| Crystal | Space group | System | Functional | Remark | Result |
|---|---|---|---|---|---|
| Sc-Sn compound ScSn$_2$ | I4$_1$/amd | r²SCAN geometry | LAK + Boltzmann transport with a constant mean free path | not checked against measurements | transverse orbital magnetoresistance Δρ/ρ (averaged over three axes, with field times mean free path at 100 T nm) 4.3 %; transverse orbital magnetoresistance Δρ/ρ (averaged over three axes, with field times mean free path at 1000 T nm) 85 %; longitudinal orbital magnetoresistance Δρ/ρ (averaged over three axes, with field times mean free path at 100 T nm) 1.8 %; longitudinal orbital magnetoresistance Δρ/ρ (averaged over three axes, with field times mean free path at 1000 T nm) 24 % |
| gas-phase dissociative electron attachment e⁻ + TiMeCl3 → TiMeCl2 + Cl⁻ | - | - | r2SCAN-D4//ωB97X-D3(BJ) | not checked against measurements | thermochemical threshold energy at 0 K 0.91 eV |